Computed values

Within SCAN+rVV10, the P_{O} defect (2-fold site) in weberite-type Ca₂Sb₂O₇ (1-in-28 replacement) is found to have a net spin moment of the cell of 1 μB and a largest spin moment on one atom of 0.353 μB. Within vdW-DF-cx, the V_{Mo}⁰ defect in Al₆MoZr in P4/mmm (32-atom supercell, referenced to the pure elements) (remark: doubtful: it includes the strain energy of another functional's geometry) is found to have a formation energy of 1.35 eV. Within r2SCAN, a substitutional vanadium impurity at the Ti site in ilmenite-type TiNiO₃ (1-in-8 replacement) (remark: not the ground state; doubtful) is found to have a largest spin moment on one atom of 1.656 μB. Within HSE06, the (100) surface of Cs2TlCl5 in I4mm (11.6 Å film) is found to have a theoretical smallest direct gap of 3.628 eV. Within HSE06, the (110) MoV₃ surface in Fm3̄m (4.2 Å thick) is found to have a density of states within about 0.2 eV of the Fermi level of 1.224 states/eV per atom. Within B3LYP, Sn substituting for As (site 3 of 3) in Ga2Al4P3As3 in Pm (1 in 6) (remark: doubtful) is found to have a theoretical widest gap near the Fermi level of 0.914 eV, a net spin moment of the cell of 0.000 μB and a largest spin moment on one atom of 0.000 μB. Within r2SCAN, the (010) Zn₆Ni₅Ir surface in Cmmm (6.1 Å thick) is found to have a work function of 4.73 eV. Within PBEsol, Nb₄TaGe₃ in I4/mcm (remark: without LO-TO splitting) is found to have a highest zone-center phonon frequency of 302 cm⁻¹. Within PET-OMat-S (machine-learned potential), the Ag_{Zn} defect in ZnBe₂Te₃ in Cc (1-in-6 replacement) is found to have a substitution energy of 0.85 eV. The Cl_{Br} defect in KIBr₂ in R3̄m (1-in-14 replacement) was studied in HSE06, where its substitution energy equals -0.19 eV. Within PBEsol, the Cd_{Ca} defect in Zn₃Ca₂ in P4/mbm (1-in-12 replacement) is found to have a density of states within about 0.4 eV of the Fermi level of 0.551 states/eV per atom. Within r2SCAN, the (101̄0) CrAgTe₂ surface in R3̄m (4.5 Å thick) is found to have a mean distance to the nearest neighbour of 2.665 Å, a distance between the film's outermost nuclei of 3.654 Å and a shortest distance between two atoms of 2.642 Å. Within r2SCAN, NiPt₆Co₅ in Immm is found to have a density of states within about 0.4 eV of the Fermi level of 0.828 states/eV per atom, a spin polarisation near the Fermi level of -61.44 % and a largest spin moment on one atom of 2.131 μB. Within BEEF-vdW, Fe7InC2 in Fm-3m is found to have a density of states within about 0.4 eV of the Fermi level of 1.125 states/eV per atom, a spin polarisation near the Fermi level of -46.68 %, a highest zone-centre vibration of the computed cell of 628.5 cm⁻¹ and a largest spin moment on one atom of 3.090 μB. CuBa₂O₄ in I4/mmm was studied in rev-vdW-DF2 (remark: doubtful: it includes the strain energy of another functional's geometry), where its formation energy equals -1.98 eV per atom. Within HSE06, MgCN₂ in P6₃/mmc is found to have a lattice constant a of 3.274 Å, a lattice constant c of 9.399 Å, a density of 2.449 g/cm³, a mean distance to the nearest neighbour of 1.465 Å and a shortest distance between two atoms of 1.219 Å. the (010) Mo₃Ti₄ surface in Cm (7.9 Å thick) was studied in r2SCAN, where its density of states within about 0.2 eV of the Fermi level equals 1.120 states/eV per atom. Within vdW-DF2, the (110) Al₄PdY₅ surface in P4/mmm (5.0 Å thick) (remark: doubtful: it includes the strain energy of another functional's geometry) is found to have a surface energy of 0.92 J/m². Within r²SCAN+SOC, the Hf_{Ca} defect (14-fold site) in Pd₂Ca₃ in R3̄ (1-in-18 replacement) is found to have a density of states within about 0.4 eV of the Fermi level of 0.430 states/eV per atom. the (100) Zn₂Hg₃Te₅ surface in Imm2 (8.9 Å thick) was studied in r2SCAN, where its surface energy equals 0.20 J/m². W₆NbTa in P4/mmm was studied in HSE06, where its density of states within about 0.4 eV of the Fermi level equals 0.334 states/eV per atom. MnCrVTi in P4mm was studied in PBEsol, where its volume equals 12.3 Å³ per atom. The La_{Ba} defect in Mg₂BaSi₂ in I4/mmm (1-in-5 replacement) was studied in r²SCAN+SOC, where its substitution energy equals -0.16 eV. Within vdW-DF-cx, Zn₆CoIr in Pmm2 is found to have a density of states within about 0.4 eV of the Fermi level of 0.428 states/eV per atom. the (101̄0) AlCr₂ surface in P3̄m1 (7.0 Å thick) was studied in HISS, where its work function equals 3.88 eV. Within rVV10, a sheet of γ-PdCl2 in P21/c (4 layers) is found to have an ionization potential of 6.49 eV. Within TASK, K2IrCl2Br4 in C2/m is found to have a density of states within about 0.2 eV of the Fermi level of 0.559 states/eV per atom, a spin polarisation near the Fermi level of -96.54 % and a largest spin moment on one atom of 0.645 μB. Within HSE06, the (101̄0) CoScCs₂Br₆ surface in P3̄m1 (6.6 Å thick) is found to have an electron affinity of 1.98 eV. The V_{Br}⁰ defect in Cd₃AsCl₂Br in Pm (supercell size: 28 atoms) was studied in HSE06, where its theoretical widest gap near the Fermi level equals 1.449 eV and its theoretical gap between filled and empty levels equals 0.000 eV. The (311) surface of K2Pt in Fm-3m (11.3 Å film) was studied in HSE06, where its ionization potential equals 3.40 eV. Within PBEsol, the V_{Au}⁰ defect in Au₂Nb₅ in I4/mmm (35-atom host supercell, Nb-rich regime) is found to have a formation energy of 1.33 eV. The V_{Pd}⁰ defect (6-fold site) in Pd₅Se₈ in I4̄m2 (26-atom host supercell, Pd-rich regime) was studied in MACE-MPA-0 (machine-learned potential), where its formation energy equals 2.07 eV.